Computed values

DLPNO-CCSD(T)/CBS//B3LYP-D4 plus ωB97M-V/SMD solvation with no outer waters and a literature proton hydration energy run on [SeO2(OH)]⁻ = [SeO3]²⁻ + H⁺ (aqueous) (remark: the same calculation in ωB97M-V/SMD missed its lab check; the method's mean absolute error on like measurements is 4.4 log units) finished: pKa at 25 °C = 16.8
r2SCAN-D4/SMD//B3LYP-D4 with 12 explicit outer waters run on the aqueous equilibrium [PtCl3(H2O)]⁻ ⇌ [PtCl3(OH)]²⁻ + H⁺ (remark: the same calculation in ωB97M-V/SMD missed its lab check; the method's mean absolute error on like measurements is 2.6 log units) finished: pKa at 25 °C = 7.5
r2SCAN-D4/SMD//B3LYP-D4 with no outer waters and a literature proton hydration energy run on acid dissociation equilibrium C3H4N2 ⇌ H⁺ + C3H3N2⁻ in aqueous solution, ligand, in any protonation state: imidazole (remark: the same calculation in ωB97M-V/SMD missed its lab check; the method's mean absolute error on like measurements is 3.4 log units) finished: pKa at 25 °C = 18.6
ωB97M-V/SMD//B3LYP-D4 with no outer waters and a literature proton hydration energy run on reaction [Au(NH3)2(H2O)2]³⁺ ⇌ [Au(NH3)2(OH)(H2O)]²⁺ + H⁺ in aqueous solution (remark: this method missed its lab check; the method's mean absolute error on like measurements is 4.1 log units) finished: pKa at 25 °C = -12.7, standard Gibbs energy of reaction at 25 °C = -72.6 kJ/mol
r2SCAN-D4/SMD//B3LYP-D4 with no outer waters and a literature proton hydration energy run on aqueous equilibrium HBr ⇌ Br⁻ + H⁺ (remark: the same calculation in ωB97M-V/SMD missed its lab check; the method's mean absolute error on like measurements is 3.4 log units) finished: pKa at 25 °C = -4.1
r2SCAN-D4/SMD//B3LYP-D4 with no outer waters and a literature proton hydration energy run on protolytic equilibrium [Sn(OH)2(H2O)] ⇌ [Sn(OH)3]⁻ + H⁺ in aqueous medium (remark: the same calculation in ωB97M-V/SMD missed its lab check; the method's mean absolute error on like measurements is 4.0 log units) finished: pKa at 25 °C = 7.8
r2SCAN-D4/SMD//B3LYP-D4 with no outer waters and a literature proton hydration energy run on aqueous-phase conversion of [Pt(OH)(H2O)3]⁺ to [Pt(OH)2(H2O)2] with release of H⁺ (remark: the same calculation in ωB97M-V/SMD missed its lab check; the method's mean absolute error on like measurements is 4.0 log units) finished: pKa at 25 °C = 1.5
ωB97M-V/C-PCM//B3LYP-D4 with no outer waters and a literature proton hydration energy run on protolytic equilibrium [Ge(C2H3O2)(OH)3(H2O)] ⇌ [Ge(C2H3O2)(OH)4]⁻ + H⁺ in aqueous medium, ligand, in any protonation state: acetate (remark: the same calculation in ωB97M-V/SMD missed its lab check) finished: pKa at 25 °C = -0.1
ωB97M-V/SMD//B3LYP-D4 with no outer waters and a literature proton hydration energy run on reaction [Cr(NH3)3(H2O)3]³⁺ ⇌ [Cr(NH3)3(OH)(H2O)2]²⁺ + H⁺ in aqueous solution (remark: this method missed its lab check; the method's mean absolute error on like measurements is 4.1 log units) finished: pKa at 25 °C = -2.5, standard Gibbs energy of reaction at 25 °C = -14.4 kJ/mol
PBE0-D3(BJ)/SMD//B3LYP-D4 with no outer waters and a literature proton hydration energy run on protolytic equilibrium [ZrF2(OH)2(H2O)2] ⇌ [ZrF2(OH)3(H2O)]⁻ + H⁺ in aqueous medium (remark: the same calculation in ωB97M-V/SMD missed its lab check; the method's mean absolute error on like measurements is 4.1 log units) finished: pKa at 25 °C = 9.7
r2SCAN-D4/SMD//B3LYP-D4 with no outer waters and a literature proton hydration energy run on aqueous equilibrium H2P2O7²⁻ ⇌ HP2O7³⁻ + H⁺, ligand, in any protonation state: pyrophosphate (remark: the same calculation in ωB97M-V/SMD missed its lab check; the method's mean absolute error on like measurements is 3.4 log units) finished: pKa at 25 °C = 11.7
PBE0-D3(BJ)/SMD//B3LYP-D4 with no outer waters and a literature proton hydration energy run on the aqueous equilibrium C5H10NO4⁺ ⇌ C5H9NO4 + H⁺, ligand, in any protonation state: L-glutamate (remark: the same calculation in ωB97M-V/SMD missed its lab check; the method's mean absolute error on like measurements is 3.8 log units) finished: pKa at 25 °C = 2.8